r²SCAN run on lithium cadmium indium sulfide (LiCdInS₂) (R3m), species: Li finished: energy given off on taking up solid Li = 1.52 eV per Li atom, mass that the first step takes up as Li = 2.3 %